LaClAt2 (space group No. 160), biaxial ε∥ = +2%, (0001) plane
functional: r2SCAN+SOC
computed band-gap energy: 1.66 eV

RbTlCu4Cl4I2 (space group No. 6)
functional: DSH
computed band-gap energy: 5.08 eV

Y3ScAl4O12 (space group No. 6)
functional: DFT-HSE06
computed band-gap energy: 6.60 eV

neptunium diselenide (NpSe2) (space group No. 129)
functional: HISS
computed band-gap energy: 0.00 eV